Calculations on Hf2SnC MAX phase with r2SCAN meta-GGA yield a plasma energy ħω_p along a of 5.9 eV and a c-axis plasma frequency of 3.9 eV. Calculations on orthorhombic AuSn (space group No. 62) with PBEsol + SOC yield an ωp of 7.0 eV, a root-mean-square Fermi velocity of 0.93 ×10⁶ m/s, a density of states at the Fermi level for both spins of 0.46 per eV per atom, an electron–phonon mass-enhancement parameter λ of 0.74, a transport electron-phonon coupling constant of 0.76 and a median phonon energy weighted by α_tr²F(ω)/ω of 6.9 meV. With r2SCAN meta-GGA, we obtain for rhombohedral Ta3C2 (space group No. 166) an ωp of 5.3 eV, a root-mean-square Fermi velocity of 0.75 ×10⁶ m/s, a density of states at the Fermi level for both spins of 0.25 per eV per atom, an electron–phonon mass-enhancement parameter λ of 0.38, a transport electron-phonon coupling constant of 0.40 and a median phonon energy weighted by α_tr²F(ω)/ω of 20 meV. With PBEsol + SOC, we obtain for tetragonal CaIr2Si2 (space group No. 139) an ωp of 4.3 eV, a root-mean-square Fermi velocity of 0.66 ×10⁶ m/s, an Allen–Dynes logarithmically averaged phonon energy of 22 meV, an Allen–Dynes root-mean-square phonon frequency ω2 of 30 meV, an electron-phonon coupling constant λ times mean square phonon energy of 190 meV² and a λ-weighted median phonon energy of 19 meV. With r2SCAN meta-GGA, we obtain for tetragonal InBi (space group No. 129) a plasma energy ħω_p along a of 3.5 eV and a c-axis plasma frequency of 2.7 eV. Calculations on CaGaGe (space group P63/mmc) with r2SCAN meta-GGA yield a plasma energy ħω_p along a of 1.8 eV and a c-axis plasma frequency of 2.9 eV. Calculations on Ta2AlC MAX phase with r2SCAN meta-GGA yield an ωp of 5.0 eV, a root-mean-square Fermi velocity of 0.67 ×10⁶ m/s, an Allen–Dynes logarithmically averaged phonon energy of 22 meV, an Allen–Dynes root-mean-square phonon frequency ω2 of 37 meV, an electron-phonon coupling constant λ times mean square phonon energy of 430 meV² and a λ-weighted median phonon energy of 18 meV. With r2SCAN meta-GGA, we obtain for YCu4Al (space group Cmmm) an ωp of 6.1 eV, a root-mean-square Fermi velocity of 0.68 ×10⁶ m/s, an Allen–Dynes logarithmically averaged phonon energy of 16 meV, an Allen–Dynes root-mean-square phonon frequency ω2 of 20 meV, an electron-phonon coupling constant λ times mean square phonon energy of 130 meV² and a λ-weighted median phonon energy of 15 meV. Calculations on Ag5Al3 (space group C2/m) with r2SCAN meta-GGA yield an ωp of 6.7 eV, a root-mean-square Fermi velocity of 1.09 ×10⁶ m/s, an Allen–Dynes logarithmically averaged phonon energy of 15 meV, an Allen–Dynes root-mean-square phonon frequency ω2 of 21 meV, an electron-phonon coupling constant λ times mean square phonon energy of 120 meV² and a λ-weighted median phonon energy of 14 meV. With r2SCAN meta-GGA, we obtain for orthorhombic LaNi2Al5 (space group No. 71) an ωp of 4.9 eV, a root-mean-square Fermi velocity of 0.71 ×10⁶ m/s, an Allen–Dynes logarithmically averaged phonon energy of 20 meV, an Allen–Dynes root-mean-square phonon frequency ω2 of 25 meV, an electron-phonon coupling constant λ times mean square phonon energy of 160 meV² and a λ-weighted median phonon energy of 22 meV. Calculations on C15 HfMo2 with PBEsol + SOC yield an ωp of 5.1 eV, a root-mean-square Fermi velocity of 0.59 ×10⁶ m/s, an Allen–Dynes logarithmically averaged phonon energy of 18 meV, an Allen–Dynes root-mean-square phonon frequency ω2 of 21 meV, an electron-phonon coupling constant λ times mean square phonon energy of 120 meV² and a λ-weighted median phonon energy of 22 meV. Calculations on orthorhombic Sc4SeS3 (space group No. 65) with r2SCAN meta-GGA yield a plasma energy ħω_p along a of 3.3 eV, a plasma frequency along the b axis of 3.9 eV and a c-axis plasma frequency of 4.7 eV. Calculations on Cr3Si-type Zr3Hg with PBEsol + SOC yield an ωp of 3.6 eV, a root-mean-square Fermi velocity of 0.39 ×10⁶ m/s, a density of states at the Fermi level for both spins of 0.67 per eV per atom, an electron–phonon mass-enhancement parameter λ of 0.29, a transport electron-phonon coupling constant of 0.28 and a median phonon energy weighted by α_tr²F(ω)/ω of 17 meV. With r2SCAN meta-GGA, we obtain for rhombohedral Y2PSe (space group No. 166) an ωp of 4.6 eV, a root-mean-square Fermi velocity of 0.75 ×10⁶ m/s, an Allen–Dynes logarithmically averaged phonon energy of 19 meV, an Allen–Dynes root-mean-square phonon frequency ω2 of 22 meV, an electron-phonon coupling constant λ times mean square phonon energy of 140 meV² and a λ-weighted median phonon energy of 18 meV. Calculations on hexagonal La3RhIn3Sn2 (space group No. 189) with PBEsol + SOC yield a plasma energy ħω_p along a of 2.1 eV and a c-axis plasma frequency of 2.8 eV. Calculations on orthorhombic Ti4N3 (space group No. 65) with r2SCAN meta-GGA yield a plasma energy ħω_p along a of 4.3 eV, a plasma frequency along the b axis of 3.6 eV and a c-axis plasma frequency of 4.3 eV.